First-principles data

[r2SCAN meta-GGA] ytterbium nickel boride Yb3Ni13B2 [P6/mmm, hexagonal]: mean Bader atomic volume of ytterbium = 14.3 Å3, mean Bader atomic volume of nickel = 12.7 Å3, mean Bader atomic volume of boron = 7.6 Å3